MACE-MPA-0 (machine-learned potential) predicts that SrAuP (No. 47) has a shear modulus (VRH average) of 26.11 GPa, a VRH Young's modulus of 68.24 GPa and a ν_H of 0.307.
DFT-r2SCAN gives the point defect P_Se in Cu2InAlS2Se2 (No. 5) (1 in 10) a lattice constant a of 7.814 angstrom, a lattice parameter b of 11.06 angstrom, a length of lattice vector c of 5.541 angstrom, an average distance from the dopant site to its 4 nearest neighbors of 2.311 angstrom and an atomic volume change ΔΩ/Ω_0 of -0.516 %.
TM gives the point defect Sn_Cd in CdCN2 (No. 166) (1 in 8) (remark: doubtful: it includes the strain energy of another functional's geometry) a substitutional energy of 0.67 eV.
r2SCAN+D4 gives the point defect In_Zn in ordered Cd0.5Zn0.5Te (No. 160) (1 in 7) (remark: doubtful) a substitutional energy of 0.86 eV.
DFT-PBEsol gives Zr2Ta2Rh (101) (No. 139) (6.5 Å film) a γ_surf of 2.40 J/m².
r2SCAN+SOC predicts that BaPdGe2 (11-20) (No. 166) (8.6 Å film) (remark: doubtful) has an average DOS within approximately ±0.2 eV of the Fermi level of 0.538 states/eV per atom.
DFT-r2SCAN gives Te substituting for As (site 2 of 4) in Al5As4Sb (Cm) (1 in 20) (remark: doubtful) a substitutional energy of 1.30 eV.
PET-OMAD-S (machine-learned potential) gives Lu3In3Te5Se (No. 8) an atomic volume of 30.1 Å^3/atom.
DFT-r2SCAN predicts that Ti2N2S (No. 194) has an average DOS within approximately ±0.4 eV of the Fermi level of 0.041 states/eV per atom.
MS-PBEl gives SnGeTe3 (010) (No. 46) (18.9 Å film) (remark: doubtful) a work function φ of 4.34 eV.
MS-B86bl predicts that SrScAs (100) (No. 129) (10.6 Å film) has a work function φ of 3.07 eV.
Experiment gives Mn (α, I-43m) a work function of 3.83 eV. DFT-HSE06 predicts that Mn (0001) (No. 166) (9.9 Å film) has a work function φ of 5.18 eV.
B3LYP gives Ge2Mg2Se2STe (No. 8) a calculated electronic band gap of 1.63 eV.
DFT-HSE06 gives a 2D sheet of GeBiGaTe4 (No. 12) (1 layer) (remark: doubtful: it includes the strain energy of another functional's geometry) a formation energy per atom of -0.15 eV/atom.
rVV10 gives the neutral point defect V_Ti in TiSnS2Se2 (No. 164) (54-atom cell) a calculated energy separation between the highest filled and lowest empty states of 0.000 eV.
DFT-PBEsol gives ordered Hf0.75Zr0.25N (No. 15) a formation energy per atom of -1.98 eV/atom.
HSE06+D3 gives a 2D sheet of TeO3 (No. 12) (2 layers) a calculated E_g^dir of 4.650 eV and a hole effective mass (harmonic mean over directions) of 4.593 mₑ.
DFT (LDA) gives Ir substituting for Zn in ZnAl2O4 spinel (Fd-3m) (1 in 8) (remark: doubtful) a calculated largest eigenvalue gap in the neighborhood of the Fermi level of 1.427 eV.
DFT-r2SCAN predicts that the (111) surface of Sc6Sn2O (Fm-3m) (20.5 Å film) has an average DOS within approximately ±0.2 eV of the Fermi level of 1.233 states/eV per atom.
DFT-PBEsol predicts that HfWN (11-20) (No. 156) (7.8 Å film) has a calculated electronic band gap of 0.00 eV.
HSEsol predicts that the (11-20) surface of Y2ScN3 (P-3m1) (6.7 Å film) has a calculated E_g^dir of 1.996 eV.
DFT-r2SCAN predicts that LiAgAl2Se4 (I-4) has a shear modulus (VRH average) of 18.58 GPa, a VRH Young's modulus of 49.43 GPa, a c11 of 66.73 GPa, a c12 of 36.69 GPa, a c13 of 42.09 GPa and a c33 of 61.49 GPa.
DFT-PBEsol gives the point defect Sb_Si in Cu2FeSiSe4 (No. 42) (1 in 4) (remark: doubtful) a net magnetic moment of the simulation cell (spin only) of 0.294 μ_B and a largest local magnetic moment (spin contribution) of 3.027 μ_B.
PBEsol+DMFT predicts that Au substituting for Pd in Ti2Pd2AlSb (I-42d) (1 in 8) has a max. long-lived d moment (PM state) of 0.177 μ_B and a largest instantaneous d-shell magnetic moment of 1.643 μ_B.